Simulation summary

C vacancy near the interface of SiO$_{2}$ on the polar faces of 4H-SiC (model 3), site bound to 4 Si in 4H-SiC, 3.8 Å from interface 1, where its (0001) silicon face meets SiO$_{2}$
functional: HISS
remark: one site in one model; the same calculation in HSE06 missed its lab check
U_eff (q = +1): 0.17 eV
U_eff (q = 0): 1.33 eV
U_eff (q = -1): 0.04 eV

a-InGaZnO (In:Ga:Zn = 2:1:3), O atom (bonded to 3 In and 1 Zn; 2.69 Å from the defect) at interstitial H (charge -1; as H on metal; nearest metals Zn at 1.7 Å, Zn at 1.7 Å, Zn at 2.5 Å, Zn at 2.7 Å and In at 3.0 Å)
functional: r2SCAN meta-GGA
remark: such values missed their lab check; a learned potential made the glass; usually not the lowest form at this charge; includes a lasting rearrangement of the glass
NQCC C_Q for ¹⁷O: 3.55 MHz
quadrupolar asymmetry parameter η$_{Q}$: 0.28

a regular Hf-O bond near the interface of HfO2 on Ge(001), 1.8 Å into the amorphous HfO2 from interface 1, the upper (001) face of Ge against HfO2, total charge 0, reaction: among the atoms of Hf-O + HF, a step that breaks O-Hf, O-Hf, O-Hf, O-Hf, Hf-O and O-H and forms O-Hf and O-H
functional: r2SCAN meta-GGA
remark: one path at one site in one model; not checked against measurements
IS energy referenced to the separated reactants, neutral site and gas-phase HF: -1.64 eV
energy change from the isolated neutral site and gaseous HF to the final state: -2.21 eV

reaction Ti(CH3)2Cp2* → Ti(cyclo[CCHCHCHCH])(CH3)2(Cp)* + H* on Si/Ti-terminated C54-TiSi2(131) (axes a < b < c)
functional: rev-vdW-DF2
remark: this method missed its lab check
transition-state energy relative to the adsorbed reactant: 0.93 eV
E$_{TS}$ − E(gas-phase reactant): -0.94 eV

C (space group Fd-3m), S on C's site next to interstitial H, net spin 0 μB at charge +1 and 1 μB at charge 0
functional: DD-r²SCAN
remark: such values missed their lab check
relaxation energy in charge state +1, from the equilibrium geometry of charge state 0: 0.55 eV
Huang–Rhys factor in charge state +1, starting from the geometry of charge state 0: 7.9
effective phonon energy at charge +1, +1/0 configuration coordinate: 70 meV
relaxation energy in charge state 0, from the equilibrium geometry of charge state +1: 0.42 eV
Huang–Rhys factor in charge state 0, starting from the geometry of charge state +1: 6.6
effective phonon energy at charge 0, +1/0 configuration coordinate: 64 meV

a-InGaZnO (In:Ga:Zn = 1:4:1), Zn atom (bonded to 5 O at 1.94 to 2.37 Å), undefected host, quenched structure no. 8
functional: r2SCAN meta-GGA
remark: such values missed their lab check; a learned potential made the glass; the sign means little, as η is near 1
zinc-67 quadrupolar coupling C_Q: -19.8 MHz
quadrupolar asymmetry parameter η$_{Q}$: 0.99

diffusion of the interstitial Cu along the Σ13 (31-40) twin boundary in WC-type TaN
functional: RPBE
remark: not checked against measurements
segregation energy referenced to the identical defect in bulk TaN (negative values favor segregation): -5.42 eV

[WO$_{3}$Cl$_{2}$]3- in aqueous media, trigonal bipyramid, multiplicity 2
functional: ωB97M-V/SMD//B3LYP-D4 with no outer waters
highest occupied MO energy: -5.416 eV
LUMO energy level (E$_{LUMO}$, potentially a diffuse state): 0.937 eV
solvation energy ΔE$_{solv}$ in implicit solvent: -1804.8 kJ/mol
magnitude of the dipole moment with the center of mass as origin: 2.82 D

wurtzite gallium nitride (space group P6$_{3}$mc), Mn-on-Ga substitution next to a Be-on-Ga substitution, charge +1, spin 1, about Cs symmetry, nucleus: Mn with 4 N at 1.72 to 1.84 Å, part of the defect and with the most spin
functional: DD-PBE0 on HSE06 geometries
remark: not checked against measurements
⁵⁵Mn NQCC (eQV_zz/h): -16.2 MHz

β-phase Si$_{3}$N$_{4}$(0001) with mixed surface termination, 6.0 OH plus 6.0 NH per nm², etch step (*N)2(*NH)SiF + HF(g) + NH3(g) → (*N)2SiF2···*NH2 + NH3(g) (HF adding across the Si-N back bond (to *NH), with NH3 as the proton's relay), 1.50 nm² supercell
functional: transition-state theory on rev-vdW-DF2//r²SCAN+rVV10
remark: r2SCAN+rVV10 missed its lab check on barriers; a lower path may exist; the surface is metastable, as it has a lower form
log10 of the rate constant (s⁻¹) from the adsorbed state at 25 °C: -15.0
log10 of the rate constant (s⁻¹) from the adsorbed state at 250 °C: -3.2
log10 of the rate constant (s⁻¹) from the adsorbed state at 600 °C: 3.1

Ga-doped m-Hf$_{0.25}$Zr$_{0.75}$O$_{2}$ (P21/c), 12.5 cat% Ga, with 3.12% compensating O vacancies, zero pressure, one Zr$_{21}$Hf$_{7}$Ga$_{4}$O$_{62}$ SQS
functional: r²SCAN+rVV10
Bader charge of Ga (average): 2.01 e
Bader charge of Zr (average): 2.67 e
Bader charge of Hf (average): 2.72 e
Bader charge of O (average): -1.34 e

rock-salt MgO co-substituted with 1 Sc at Mg sites and 1 N at O sites in 16 formula units, stress-free I4mm structure, most stable ordering found, pseudocubic frame with a ≤ b ≤ c
functional: DFT-LDA
remark: the same calculation in r2SCAN+rVV10 missed its lab check
frequency of the soft mode polarized along a: 396 1/cm
soft phonon frequency for polarization along b: 396 1/cm
soft TO mode frequency for E ∥ c: 370 1/cm
relative contribution of the soft mode to the lattice dielectric constant along a: 0.47
b-axis soft-mode contribution normalized to the b-axis ionic dielectric constant: 0.47
soft-mode share of the c-axis lattice permittivity: 0.23

amorphous In-Zn oxide (In:Zn = 2:1), In atom (with a share of the trapped electrons; neighbours O at 2.05, 2.12 and 2.35 Å; nearest metal In at 2.77 Å; 2.67 Å from the defect) at interstitial H (charge -1; as a hydroxyl; nearest metals Zn at 2.4 Å, Zn at 2.5 Å, In at 2.7 Å, In at 2.8 Å and In at 3.0 Å)
functional: LAK ΔSCF on r²SCAN geometries
remark: not checked against measurements; a learned potential made the glass; metals trap two of the electrons, and in HSE06 such forms are almost never as stable as charge +1; includes a lasting rearrangement of the glass; without the cell's charged background, about 0.2 eV higher per unit of positive charge
indium 3d core-level binding energy minus its mean value in the film without defects: -0.01 eV

isolated slab with 3 metal-atom layers built from bulk antipolar Pbca Hf$_{0.5}$Zr$_{0.5}$O$_{2}$ in the (011) orientation, clean slab, Hf and Zr on alternating planes, indexed to a 10.0 × 5.2 × 5.1 Å bulk cell
functional: r²SCAN+rVV10
remark: not checked against measurements; the film left that phase as it relaxed, and what it became depends on the search
average Bader charge per cation in cation layer 1 from each surface, both sides averaged: 2.62 e
average Bader charge per cation in cation layer 2 from each surface, both sides averaged: 2.58 e

(0001)-oriented α-Al$_{2}$O$_{3}$ with its surface hydroxylated to 15.3 bridging OH per nm², surface O atom (bonded to H and 2 Al, and to W of the adsorbate; donating 2 H bonds to O; level with the adsorbate-free surface's top heavy atom; one of 2 alike) beside the adsorbed product of the step O-H* + W(NtBu)2(NMe2)2 → O-W(NtBu)2(NMe2)* + HNMe2, coverage = 0.73/nm2
functional: r²SCAN ΔSCF on r²SCAN+rVV10 geometries
remark: its lab check passed, but had no case like this; the product may have lower forms
O 1s core ionization energy (relative to the vacuum level of the surface with no adsorbate, calibrated using one experimental peak): 535.53 eV
binding energy offset of the oxygen 1s photoemission peak from the substrate's own peak: 1.29 eV
initial-state term of ΔE$_{B}$(O 1s) relative to the substrate line: 0.94 eV
O 1s core-level shift from the substrate line (final-state part only): 0.35 eV

reaction Ru(cymene)(chd)* + O* → Ru(cyclo[C(C(CH3)2)CHCHC(CH3)CHCH])(chd)* + OH* on Ru(0001) precovered with 5.0 O per nm², 1.59 nm² cell, chd: 1,3-cyclohexadiene, cymene: p-cymene
functional: optB88-vdW//rev-vdW-DF2
remark: the same calculation in rev-vdW-DF2 missed its lab check on clean surfaces' barriers; the clean surface's cell may differ in width
transition-state energy relative to that on the clean surface, both referenced to the gas phase: 1.04 eV

cobalt (Co) (space group Fm$\bar{3}$m), interstitial P, ferromagnetic phase, P at its ground-state site, 6 Co in its first shell, P2 gas as the phosphorus source
functional: RPBE
remark: not checked against measurements
solution energy E$_{sol}$ excluding zero-point energy: 0.67 eV
zero-point-corrected energy of solution ΔE$_{sol}$: 0.73 eV

Pca2₁ HfO$_{2}$ with 12.5% Y on cation sites, compensated by vacancies on 3.12% of O sites, film orientation (111), -2% biaxial strain, Hf$_{28}$Y$_{4}$O$_{62}$ simulation cell, one quasi-random structure
functional: DFT (PBEsol)
remark: not checked against measurements
theoretical energy band gap (counting any defect levels): 3.90 eV

reaction Rh(acac)(cod)* + O* → Rh(cod)* + CH3C(O)2CHC(CH3)O* on Rh(111) precovered with 5.1 O per nm², 1.57 nm² cell, acac: acetylacetonate, cod: 1,5-cyclooctadiene
functional: rev-vdW-DF2
remark: this method missed its lab check on clean surfaces' barriers; the barrier may be far too high, as the path may not begin at the reactant's lowest pose; the barrier may be too low, as DFT didn't follow the whole path; DFT didn't follow the whole path
reaction barrier referenced to the separately adsorbed reactants: 1.63 eV

SiFI2 adsorbate on the Si termination of HfSi(210) (axis convention b < c < a)
functional: rev-vdW-DF2
remark: this method missed its lab check
formation energy ΔE$_{f}$ with respect to gaseous HF, SiH$_{4}$, HI and H$_{2}$: -4.90 eV

α-cristobalite SiO2(101) with 4.9 single silanols per nm², reaction O-Zr(C5H5)(OH)2* + H2O → O-Zr(OH)3* + CpH (co-reactant's ligand exchange; following O-H* + ZrCp(NMe2)3 → O-Zr(C5H5)(NMe2)2* + HNMe2 and then O-Zr(C5H5)(NMe2)2* + H2O → O-Zr(C5H5)(NMe2)(OH)* + HNMe2 and then O-Zr(C5H5)(NMe2)(OH)* + H2O → O-Zr(C5H5)(OH)2* + HNMe2; the grafted Zr is bonded to one O of the surface), 1.63 nm² cell
functional: HSE06-D3(BJ)//r²SCAN+rVV10 with a ωB97M-V cluster correction
remark: not checked against measurements
reactant adsorption energy (negative if bound): -0.75 eV
ΔE from infinitely separated reactants to infinitely separated products: 0.35 eV
reaction energy from isolated reactants to adsorbed products (before desorption): -0.22 eV
energy change on desorption of the product molecule (adsorbed → gas): 0.57 eV

hafnium nitride (HfN) (space group Fm$\bar{3}$m), (111) facet, slab thickness 15.7 Å, stepped cleavage surface, lateral cell dimensions 3.20 × 5.54 Å, Hf at depth 1.02 Å from the uppermost atom
functional: r2SCAN meta-GGA
remark: r2SCAN probably overstates the clean faces' magnetism
partial charge from Bader analysis: 1.54 e
minimum Hf-N distance: 2.016 Å

zinc-blende InP (space group F-43m), Re on In's site, net spin 1 μB at charge +1 and 0 μB at charge 0
functional: DD-r²SCAN
remark: such values missed their lab check
vertical photoluminescence energy for electron capture at charge +1: 0.78 eV
vertical optical transition energy for electron ionization at q = 0: 0.97 eV
vertical optical emission energy, defect to valence band, charge 0 before capture: 0.51 eV
vertical photoionization energy for hole emission from charge state +1: 0.70 eV

cubic yttrium oxide, Mn diffusing interstitially, path: the lowest for long-range travel, charge +2
functional: DFT (PBEsol)
remark: a rival form or path lies close; not checked against measurements
ΔV$_{m}$ (> 0 if the migration barrier rises under compression): -1.3 Å^3

otherwise H-passivated 4H-SiC(0001) surface with bilayer-high steps, reaction SiH2Cl* + H* → SiH2* + HCl(g) (elimination from an adsorbed fragment; the group's Cl leaves with the other site's H, and its Si atom bonds to that site) at an atom of a step's edge and a top atom bonded to it (C-SiH2Cl and Si-H), 2.62 nm² supercell
functional: r²SCAN+rVV10
remark: the reference surface relaxed to a lower form
zero-point energy difference between transition state and initial state: -0.15 eV
change in zero-point energy on reaction to the separated products: -0.13 eV

fifth transition state in the aqueous cleavage of the Si-N bond of Si(NH2)(OH)2-N(SiH3)2 (a cluster model of silicon nitride) by HO2⁻ (keeping its O-O bond), 3 further explicit waters, etchant at 1 mol/L, associative path; at this point: Si-N breaks
functional: ωB97M-V/SMD//B3LYP-D4
Wiberg bond index of the Si–N bond to the leaving group: 0.22
partial charge on the central Si from IAO population analysis: 1.79 e
partial charge on the leaving nitrogen from intrinsic atomic orbital analysis: -1.13 e

periclase (magnesium oxide), Mg vacancy defect next to a Ti-on-Mg substitution, charge state 0
functional: r2SCAN meta-GGA
remark: such values missed their lab check
mean initial-state O 1s binding energy shift of 2 atoms at 1.5 Å from the defect centre, relative to the pristine crystal: 0.89 eV
mean initial-state O 1s binding energy shift of 2 atoms at 2.5 Å from the defect centre, relative to the pristine crystal: 1.09 eV
mean initial-state O 1s binding energy shift of 2 atoms at 2.6 Å from the defect centre, relative to the pristine crystal: -0.81 eV
mean initial-state O 1s binding energy shift of 2 atoms at 3.3 Å from the defect centre, relative to the pristine crystal: 0.70 eV
mean initial-state O 1s binding energy shift of 2 atoms at 3.4 Å from the defect centre, relative to the pristine crystal: -0.89 eV

non-crystalline CaMgSi$_{2}$O$_{6}$, reaction Si-O + HF → Si-F + H-O of one molecule with one Si-O bond, at one 1.6 Å bond of the attacked SiO4 unit, selected for low transition-state energy, the leaving O bound to 1 Si and 2 Ca at 94° and 134° from the bond
functional: r²SCAN on r²SCAN+rVV10 geometries
remark: not checked against measurements; a learned potential made the glass; other bonds change too; the search is unsure in glasses with a metal
initial-state energy (molecule next to the bond) referenced to the free gas and the bare glass: -0.82 eV

trinickel silicide (Ni$_{3}$Si) (space group Pm$\bar{3}$m), Na diffusion via vacancies, replacing nickel, with a nickel-site vacancy as its partner
functional: RPBE on r²SCAN geometries
remark: not checked against measurements; an upper bound; activation energies built on it missed their lab check
E$_{m}$ (3D): 1.20 eV
E$_{saddle}$,max (solute hops) − E$_{min}$ (solute–vacancy pair): 1.14 eV

hexagonal lanthanum oxide, N-on-O substitution next to a Hf-on-La substitution, charge +1, spin 1/2, on the O site with 6 La at a mean 2.73 Å, about C1 symmetry, nucleus: La with 6 O at 2.36 to 2.77 Å and 1 N at 2.65 Å, 2.65 Å from the atom with the most spin
functional: HSE06 hybrid DFT
remark: this charge is never the stable one
spin density integrated over the atom's Voronoi cell: 0.039 electrons
N$_{s}$↑ − N$_{s}$↓ in the atom's PAW sphere: 0.004 electrons
p contribution to the site's PAW-sphere spin magnetisation: 0.016 electrons
atomic d spin population ρ$_{d}$ (PAW sphere): 0.009 electrons
f-electron spin density integrated over the atomic PAW sphere: 0.005 electrons

AuAl (space group P2$_{1}$/m), rearranged defect that replaces one Au with C, unit cell angle β = 92°
functional: r2SCAN meta-GGA
remark: another form may be the real one
distance from the C defect atom to the nearest Au site of the perfect lattice: 1.20 Å

S_O substitutional defect near the interface of amorphous HfO$_{2}$ on 1L MoS$_{2}$, 3-coordinated site (all Hf) in amorphous HfO$_{2}$, 1.4 Å away from interface 2
functional: HSE06+D3(BJ)
remark: one site in one model; its depth differs with its charge
total spin magnetisation in charge state +4: 0.00 μ_B
closest-neighbor bond length of the S atom, to O, charge state +4: 1.545 Å
net atomic charge on the S atom from IAO population analysis, charge state +4: 0.51 e